DFT results

| Crystal | Case | Method | Remark | Result |
|---|---|---|---|---|
| amorphous In-Ga mixed oxide with a molar In-to-Ga ratio of 2:1 | O atom (bonded to 3 In and 1 Ga; 3.47 Å from the defect) at an O vacancy (charge +2; the missing O was bonded to 2 In and 1 Ga; nearest metals Ga at 2.0 Å, In at 2.3 Å, In at 2.6 Å, Ga at 2.9 Å and Ga at 3.7 Å) | LAK on r2SCAN geometries | such values missed their lab check; a learned potential made the glass | electric quadrupole coupling constant C_Q of the O-17 nucleus -2.22 MHz |
| amorphous Ga-Zn mixed oxide with a molar Ga-to-Zn ratio of 1:1 | O atom (bonded to 2 Ga and 1 Zn; 3.38 Å from the defect) at interstitial H (charge -1; as H on metal; nearest metals Zn at 1.6 Å, Zn at 1.8 Å, Ga at 3.1 Å, Ga at 3.1 Å and Zn at 3.3 Å) | LAK on r2SCAN geometries | such values missed their lab check; a learned potential made the glass; usually not the lowest form at this charge | electric quadrupole coupling constant C_Q of the O-17 nucleus 5.35 MHz |
| amorphous Ga-Zn mixed oxide with a molar Ga-to-Zn ratio of 5:1 | O atom (bonded to 2 Ga and 2 Zn; 2.88 Å from the defect) at interstitial H (charge -1; as H on metal; nearest metals Ga at 1.6 Å, Ga at 2.6 Å, Ga at 2.7 Å, Ga at 2.8 Å and Zn at 2.9 Å) | r2SCAN meta-GGA | such values missed their lab check; a learned potential made the glass; usually not the lowest form at this charge | electric quadrupole coupling constant C_Q of the O-17 nucleus -3.34 MHz; quadrupolar asymmetry parameter ηQ 0.57 |
| amorphous In-Zn mixed oxide with a molar In-to-Zn ratio of 1:3 | O atom (bonded to 1 In and 3 Zn; 3.38 Å from the defect) at an O vacancy (charge 0; the missing O was bonded to 2 In and 1 Zn; nearest metals In at 2.0 Å, In at 2.1 Å, Zn at 2.6 Å, Zn at 2.8 Å and Zn at 3.4 Å) | LAK on r2SCAN geometries | such values missed their lab check; a learned potential made the glass; it may ionize in a larger cell | electric quadrupole coupling constant C_Q of the O-17 nucleus 2.91 MHz |
| amorphous In-Ga mixed oxide with a molar In-to-Ga ratio of 1:5 | O atom (bonded to 2 Ga; 1.76 Å from the defect) at interstitial H (charge +1; as a hydroxyl; nearest metals Ga at 2.5 Å, Ga at 2.6 Å, In at 2.7 Å, Ga at 3.2 Å and Ga at 3.4 Å) | LAK on r2SCAN geometries | such values missed their lab check; a learned potential made the glass; includes a lasting rearrangement of the glass | electric quadrupole coupling constant C_Q of the O-17 nucleus 4.48 MHz |
| amorphous Ga-Zn oxide (Ga:Zn = 2:1) | O atom (bonded to 2 Ga and 1 Zn; 2.93 Å from the defect) at an O vacancy (charge +2; the missing O was bonded to 3 Ga; nearest metals Ga at 2.5 Å, Ga at 3.3 Å, Zn at 3.3 Å, Zn at 3.4 Å and Ga at 3.5 Å) | LAK on r2SCAN geometries | such values missed their lab check; a learned potential made the glass; includes a lasting rearrangement of the glass | electric quadrupole coupling constant C_Q of the O-17 nucleus 4.42 MHz |
| a-In–Ga–Zn–O with cation ratio In:Ga:Zn = 1:4:1 | O atom (bonded to 1 In and 2 Ga; 3.68 Å from the defect) at an O vacancy (charge +2; the missing O was bonded to 2 In and 1 Ga; nearest metals In at 2.3 Å, Ga at 2.7 Å, In at 2.8 Å, Ga at 3.1 Å and Ga at 3.3 Å) | LAK on r2SCAN geometries | such values missed their lab check; a learned potential made the glass | electric quadrupole coupling constant C_Q of the O-17 nucleus 4.58 MHz |
| a-In–Ga–Zn–O with cation ratio In:Ga:Zn = 3:2:1 | O atom (bonded to 2 In and 1 Ga; 3.00 Å from the defect) at an O vacancy (charge +2; the missing O was bonded to 4 In; nearest metals In at 2.3 Å, In at 2.5 Å, In at 2.6 Å, In at 2.9 Å and In at 3.2 Å) | LAK on r2SCAN geometries | such values missed their lab check; a learned potential made the glass | electric quadrupole coupling constant C_Q of the O-17 nucleus 4.00 MHz |
| amorphous Ga2O3 | O atom (bonded to 3 Ga at 1.83 to 1.89 Å) (the highest in coupling of 3 such), defect-free, quenched sample 6 | HSE06 on r2SCAN geometries | such values missed their lab check; a learned potential made the glass | electric quadrupole coupling constant C_Q of the O-17 nucleus 6.88 MHz |
| amorphous In-Ga mixed oxide with a molar In-to-Ga ratio of 1:2 | O atom (bonded to 1 In and 3 Ga; 3.43 Å from the defect) at an O vacancy (charge +2; the missing O was bonded to 2 In and 1 Ga; nearest metals Ga at 2.1 Å, In at 2.2 Å, In at 2.4 Å, Ga at 2.9 Å and Ga at 3.4 Å) | r2SCAN meta-GGA | such values missed their lab check; a learned potential made the glass; the sign means little, as η is near 1 | electric quadrupole coupling constant C_Q of the O-17 nucleus -2.27 MHz; quadrupolar asymmetry parameter ηQ 0.96 |